First-principles data

crystal, symmetry, functional, result
intermetallic IrZn2, Pnma, r2SCAN, R at λ = 450 nm 51 %; R at λ = 550 nm 52 %; R at λ = 633 nm 50 %; R at λ = 650 nm 50 %
ZrGeSi, Cmcm, r2SCAN, principal component of the electric field gradient at the zirconium site -1.10 ×10²¹ V/m²; ηQ(Zr) 0.28; magnitude of the Zr quadrupole coupling constant 4.67 MHz; maximum zirconium nuclear quadrupole resonance (NQR) frequency 1.38 MHz; principal component of the electric field gradient at the germanium site -12.3 ×10²¹ V/m²; ηQ(Ge) 0.01
strontium bismuth indium oxide SrBi2InO6, R3, r2SCAN, total spin magnetic moment with spin-orbit coupling 0.81 μB per formula unit
C6H18B3Cl6N3Si3, R3c, HSE06, calculated Eg^dir 6.75 eV; bandgap calculated with spin–orbit coupling (SOC) 6.72 eV